Calculated properties

rev-vdW-DF2 predicts that MoO(C6H6) on Mo(111) has an intramolecular Mo–O bond length of the adsorbed species of 1.98 Å. r²SCAN+rVV10 gives a slab model of the tetragonal Hf0.5Zr0.5O2 (001) surface (P42/nmc, free-standing, 6 cation layers) (indexed on a 3.6 × 3.6 × 5.2 Å cell, Hf and Zr in alternate planes, at +1.5% biaxial strain, bare, held to its symmetry) (remark: not checked against measurements; keeps its phase only while its symmetry is held) an average Bader charge per cation in cation layer 1 from each surface, both sides averaged of 2.60 e, an average Bader charge per cation in cation layer 2 from each surface, both sides averaged of 2.67 e and an average Bader charge per cation in cation layer 3 from each surface, both sides averaged of 2.67 e. r²SCAN+rVV10 gives charge-compensated Sr-doped tetragonal Hf0.75Zr0.25O2 (P42/nmc) with Sr on 6.25% of cation sites and vacancies on 3.12% of O sites (stress-free, one quasi-random Hf23Zr7Sr2O62 cell) (remark: not checked against measurements; the tetragonal cell is distorted, and is tetragonal only on average) a B_H of 210 GPa and a shear modulus (Voigt–Reuss–Hill average) of 78 GPa. r²SCAN+rVV10 gives a free-standing (0001) film of 6 cation layers cut from layered hexagonal (P63/mmc) GaN (indexed on a 3.3 × 3.3 × 4.7 Å cell, bare) (remark: not checked against measurements) an average Bader charge per cation in cation layer 1 from each surface, both sides averaged of 1.62 e, an average Bader charge per cation in cation layer 2 from each surface, both sides averaged of 1.67 e and an average Bader charge per cation in cation layer 3 from each surface, both sides averaged of 1.67 e. GGA-PBEsol predicts that randomly placed Mo vacancies in Mo5Si3 [I4/mcm] (6.2 per 100 lattice sites, or 10% of the Mo sites) has a d_min(Si–Si) of 2.33 Å, a d_min(Si–Mo) of 2.44 Å and a d_min(Mo–Mo) of 2.39 Å. r²SCAN+rVV10 with HSE06 band edges gives interstitial F in ordered InAs0.25P0.75 [P-43m] (an ordered alloy, in the growth that favours it most, with chemical potentials relative to the elements of -3.55 eV for F) (remark: a lower state may be missing; not checked against measurements) a defect formation energy of the +1 charge state for E_F at the valence band edge of 1.31 eV, a defect formation energy of the -1 charge state for E_F at the valence band edge of 1.33 eV and a formation energy with the Fermi level at midgap of 0.76 eV. r²SCAN gives a Ga atom (bonded to 4 O; 3.68 Å from the defect) at interstitial H (charge -1; as H on metal; nearest metals In at 1.9 Å, In at 2.0 Å, In at 2.8 Å, In at 3.1 Å and In at 3.4 Å) in amorphous oxide with a metal composition of In:Ga:Zn = 2:2:1 (remark: such values missed their lab check; a learned potential made the glass; usually not the lowest form at this charge) a ⁷¹Ga quadrupole coupling constant (C_Q) of 15.6 MHz and an EFG asymmetry parameter η of 0.70. PBEsol on HSE06 geometries predicts that the F-C pair (F_i–C_Si) in diamond cubic Si (charge 0, spin 1/2, about Cs symmetry, nucleus: Si with 4 Si at 2.35 to 2.41 Å, 4.17 Å from the atom with the most spin, mean of 2 alike) (remark: this charge is never the stable one; probably depends on the cell's size) has a N↑ − N↓ in the atom's Voronoi cell of 0.006 electrons. CCSD(T)//ωB97X-D3(BJ) gives gaseous TeF3 (name: tellurium trifluoride) an adiabatic electron affinity EA_ad of 3.01 eV. r²SCAN predicts that wurtzite-type BeO with zinc substituted on 33.3% of the cation sites (stress-free, one quasi-random Be32Zn16O48 cell) (remark: not checked against measurements) has a k_t^2 of 1.3 %. r²SCAN on rescaled RPBE geometries gives F bound to a monovacancy in Co [Fm-3m] (ferromagnetic) (remark: not checked against measurements; this functional tends to overestimate metals' moments) a log10 of the vacancy concentration per host atom required to trap 50% of the F at 100 °C of -31.0, a log10 of the vacancy concentration per host atom required to trap 50% of the F at 400 °C of -17.9 and a log10 of the vacancy concentration per host atom required to trap 50% of the F at 800 °C of -11.9. PBE0-D3(BJ)//ωB97X-D3(BJ) predicts that the dipolar dissociation (DD) channel e⁻ + InFCl → Cl⁻ + [InF]⁺ + e⁻ (gas phase) (remark: not checked against measurements) has a thermochemical threshold at 0 K of 8.19 eV.